beta-tellurium trioxide, -1.5% uniaxial strain parallel to [0001]; DFT (PBEsol); lowest optical phonon at the zone centre (negative if imaginary): 201.0 cm⁻¹; mean lattice thermal conductivity at 300 K: 48.78 W/(m K); lattice thermal conductivity across the c axis at 300 K: 42.19 W/(m K); lattice thermal conductivity along the c axis at 300 K: 61.95 W/(m K); mean lattice thermal conductivity at 300 K with a single isotope of each element: 50.44 W/(m K)
NiIr2La2 in Immm, orthorhombic, +4.5% (001) biaxial strain, out-of-plane dimension fixed; hybrid DFT (HSE06); lowest optical phonon at the zone centre (negative if imaginary): 45.80 cm⁻¹
Zn3PbSe3Te in Pmm2, orthorhombic; HISS; lowest optical phonon at the zone centre (negative if imaginary): 11.23 cm⁻¹
Nb6TiZr2 in Fmmm, orthorhombic, under 6 GPa; DFT (r2SCAN); lowest optical phonon at the zone centre (negative if imaginary): 95.84 cm⁻¹
Cu4HgO5 in I4/m; DFT (r2SCAN); lowest optical phonon at the zone centre (negative if imaginary): -59.83 cm⁻¹
Ni2FeGe in Fm-3m, cubic; HSEsol; lowest optical phonon at the zone centre (negative if imaginary): 162.6 cm⁻¹
BaMoAsO6 in P312; hybrid DFT (HSE06); lowest optical phonon at the zone centre (negative if imaginary): 86.12 cm⁻¹
SrHfO3 (strontium hafnate) in Cmcm, orthorhombic, fixed SrPtO3 cell; hybrid DFT (HSE06); lowest optical phonon at the zone centre (negative if imaginary): 58.84 cm⁻¹